{"formula": "Ni(111) [Fm-3m] deposited on BN(0001) [P63/mmc]", "xc": "r2SCAN+rVV10", "shortest distance across [Å]": 2.12, "interface dipole [eV]": 1.60}